First-principles data

## Nb7C3N4 (P-6m2)
optB86b-vdW results
density of states N(E) averaged over approximately EF ± 0.4 eV: 0.472 states/eV per atom

## CaLaPd5As2 (P4/mmm)
MGGAC results
density of states N(E) averaged over approximately EF ± 0.4 eV: 0.288 states/eV per atom

## La4AuZn2Al (C2/m, No. 12)
r2SCAN meta-GGA results
density of states N(E) averaged over approximately EF ± 0.4 eV: 0.824 states/eV per atom

## HfTaMn2 (P4/mmm, No. 123), substitutional Zr impurity at the Hf site (Zr(Hf)), 1 out of 8
MS-B86bl results
density of states N(E) averaged over approximately EF ± 0.4 eV: 0.794 states/eV per atom
spin polarisation in the vicinity of the Fermi level: -28.78 %
cell spin magnetic moment: 2.926 μ_B
maximum local spin moment: 0.308 μ_B